Simulation summary

With optB88-vdW//rev-vdW-DF2, we obtain for Al(acac)* → Al* + acac* on the Mo(111) surface (acac: acetylacetonate) (remark: this method puts whole depositions too far uphill) a ΔE$_{rxn}$ (species adsorbed separately) of -0.08 eV.

Calculations on the Langmuir–Hinshelwood step cyclo[C(C(C)(CH$_{3}$))CHCHC(CH$_{3}$)CHCH](a) + O(a) → cyclo[C(C(C)(CH$_{3}$))CHCHC(CH$_{2}$)CHCH](a) + OH(a) over Ru(0001) with RPBE//rev-vdW-DF2 (remark: not checked against measurements) yield a ΔE$_{rxn}$ (species adsorbed separately) of 0.55 eV.